rev-vdW-DF2 run on the reaction Rh(C2H4)2(acac)* → Rh(C2H4)(acac)* + C2H4* on Rh(111) precovered with 5.7 NH per nm², 1.57 nm² cell, acac: acetylacetonate (remark: the barrier may be far too high, as the path may not begin at the reactant's lowest pose; DFT didn't follow the whole path) finished: Rh-C bond length in the transition state (breaking bond) = 2.79 Å, magnitude of the imaginary frequency at the transition state in the rigid-slab approximation = 146 cm-1, net Bader charge of the adsorbate at the transition state = -0.16 e, ZPVE correction to the forward barrier height = -0.13 eV